At the HISS level, V_O + N near the interface of a-SiO2 on a-InGaZnO4 (5.6 Å into the a-SiO2 from interface 1) (remark: one site in one model; shallow levels aren't counted; the passivant doesn't stay bonded at the defect; includes a wider rearrangement of the stack; a more oxidized form may be more stable; a charge that is stable in HSE06 wasn't tried in r2SCAN; its depth differs with its charge) shows a stable charge with the Fermi level at the VBM of amorphous InGaZnO4 of 5 e and a stable charge with the Fermi level at the CBM of amorphous InGaZnO4 of -1 e.